{"formula": "ionizing collision of an electron with a free P(O)H molecule producing PO + H⁺ + 2e", "xc": "PBE0-D3(BJ)//ωB97X-D3(BJ)", "remark": "not checked against measurements", "minimum energy thermochemically required for the reaction at 0 K [eV]": 16.32}
{"formula": "clean α-Al2O3(0001)", "case": "etch step *Al + *OH + HF(g) → *Al-F + H2O(g) (HF turning OH into H2O; once the site has reacted with 1 HF), in-plane supercell area: 1.37 nm2", "xc": "rev-vdW-DF2//r2SCAN+rVV10", "remark": "not checked against measurements", "adsorption energy before reaction (negative if bound) [eV]": -0.68, "best-site net reaction energy including product desorption, relative to the separated reactants [eV]": -0.19}
{"formula": "SiF3I on the mixed cobalt/silicon-terminated CoSi (100) surface", "xc": "detailed balance with unit sticking on rev-vdW-DF2", "remark": "this method missed its lab check on binding energies", "log10 k_des (s⁻¹) at 200 °C": 9.0, "log10 k_des (s⁻¹) at 300 °C": 10.2, "log10 k_des (s⁻¹) at 400 °C": 11.0}
{"formula": "beta-trisilicon tetranitride", "sg": "No. 176", "case": "iron at the silicon position (FeSi), charge 0, spin 2, about Cs symmetry, nucleus: Si with 4 N at 1.73 Å, 3.05 Å from the atom with the most spin", "xc": "r2SCAN on HSE06 geometries", "remark": "the ground state is unsure; the isotropic part lacks core polarization", "²⁹Si Fermi contact term [MHz]": -3.45, "silicon-29 dipolar hyperfine coupling constant (A∥ − A_iso)/2 [MHz]": -0.61}